In2Al3P4As (Imm2) by DFT-PBEsol => hole mass (harmonic mean over directions) 0.388 m_e
monoclinic Sb₂SSeI₂ (Pm), 2D sheet, 3 monolayers by PBEsol+D3(BJ) => hole mass (harmonic mean over directions) 1.363 m_e
4H-AgI, 2D sheet, layer number N = 1 by DFT-r2SCAN => hole mass (harmonic mean over directions) 0.571 m_e
triclinic AgBSe₂ (P1̄), 2D sheet, 2 monolayers by r2SCAN+rVV10 => hole mass (harmonic mean over directions) 1.770 m_e
triclinic Al₄Te₄BrClI₂ (P1) by r2SCAN+D3(BJ) => hole mass (harmonic mean over directions) 0.660 m_e, energy of mixing from Al2Te2ClI and Al2Te2BrI in the Cm structure 0.344 meV/atom
rhombohedral HfZr₃S₈ (R3̄m) by vdW-DF3-opt1 => hole mass (harmonic mean over directions) 0.364 m_e
triclinic AuGaBrI₃ (P1) by r2SCAN+D3(BJ) (remark: doubtful) => hole mass (harmonic mean over directions) 1.959 m_e
MgTl2SiTe2Se2 (C2) by HSEsol => hole mass (harmonic mean over directions) 0.464 m_e